ReOs (Pmma) / LDA / cell volume per atom: 13.9 Å3/atom
ordered SrPb$_{2}$Sb$_{1.5}$As$_{0.5}$ (Cm) / HSE06 / calculated E$_{gap}$: 0.35 eV
VSnS3Se (Pm) / r2SCAN+D3(BJ)+SOC / DOS near E$_{F}$ (about ±0.2 eV): 0.360 states/eV per atom / maximum spin magnetic moment on a single atom: 1.267 Bohr magnetons / maximum absolute m$_{orb}$ over all atomic sites: 0.022 Bohr magnetons
RaTiO$_{3}$ (Pm-3m) / PBEsol / bulk modulus K: 174 GPa
Ni$_{5}$AuSn$_{6}$ (R-3), at 4 GPa / PBEsol (remark: without LO-TO splitting) / maximum zone-center phonon frequency (no LO-TO splitting): 274 cm⁻¹
CsK3Au2Sb2 (Pm) / TASK (remark: doubtful) / directionally averaged hole effective mass (harmonic mean): 3.223 m0
SrMg$_{2}$Zn$_{2}$Ga$_{2}$ (R-3m) / r2SCAN / cell volume per atom: 21.2 Å3/atom
ordered PdTeSe$_{0.5}$S$_{0.5}$ (Pm) / HSE06 / DOS near E$_{F}$ (about ±0.2 eV): 0.290 states/eV per atom
RbAuF$_{6}$ (R-3m) / optPBE-vdW (remark: without LO-TO splitting) / maximum zone-center phonon frequency (no LO-TO splitting): 587 cm⁻¹
Hf2RhCu (P4/mmm) / PET-OMAD-S (machine-learned potential) / lowest q = 0 optical phonon frequency ν$_{opt}$ (minus sign if imaginary): 75.70 cm⁻¹
Sr3Fe2PbO9 (P-3m1) / LDA / DOS near E$_{F}$ (about ±0.4 eV): 0.334 states/eV per atom / spin polarization near E$_{F}$: -41.39 % / maximum spin magnetic moment on a single atom: 2.536 Bohr magnetons
La$_{2}$C (P-3m1) / r2SCAN-L / DOS near E$_{F}$ (about ±0.2 eV): 0.737 states/eV per atom / average electron speed at the Fermi level: 3.123 10⁵ m/s
Ca3ZnO4 (Pm) / PBEsol / polycrystalline shear modulus in the Voigt-Reuss-Hill approximation: 30.84 GPa / polycrystalline Young's modulus (Hill): 83.37 GPa / ν (Hill average): 0.352 / longitudinal acoustic velocity (polycrystalline average): 6.239 km/s / polycrystalline transverse sound velocity: 2.984 km/s
Ta$_{3}$C$_{2}$P (P6$_{3}$/mmc) / PBEsol / E$_{f}$: -0.76 eV/atom
Ti$_{2}$N$_{2}$O (Cmc2$_{1}$) / PET-OMAD-S (machine-learned potential) / cell volume per atom: 16.2 Å3/atom
CdSc$_{2}$O (R3m) / RPA@r2SCAN (remark: doubtful: it includes the strain energy of another functional's geometry) / E$_{f}$: -1.59 eV/atom
In3NbTe2 (I4/mmm), on the lattice of In3SbTe2 / PBEsol / DOS near E$_{F}$ (about ±0.2 eV): 1.242 states/eV per atom
MgYAl (P6$_{3}$/mmc) / LDA / E$_{f}$: -0.30 eV/atom
CuZn$_{2}$BS$_{4}$ (I-4) / PBEsol / low-frequency dielectric constant: 9.7
Sr2AgAuO4 (C2/m) / r2SCAN / low-frequency dielectric constant: 14.0
SrLa$_{2}$PbO$_{6}$ (R-3) / LDA / directionally averaged hole effective mass (harmonic mean): 1.134 m0
In2SiO (R-3m) / HSE06 / lowest q = 0 optical phonon frequency ν$_{opt}$ (minus sign if imaginary): 44.88 cm⁻¹
CdHg5S4Te2 (P3m1), +3% uniaxial strain along [11-20] / Stillinger-Weber (force field) / strain energy per atom: 3.864 meV per atom / σ (uniaxial, tension positive): 1.542 GPa
Cd$_{2}$Zn$_{4}$S$_{3}$Te$_{3}$ (P3m1) / PBEsol0 / calculated E$_{gap}$: 1.35 eV